Calculated properties

Crystal; Symmetry; Functional; Atomic volume [Å³ per atom]
KHF; C2/m; PBEsol+D4; 16.9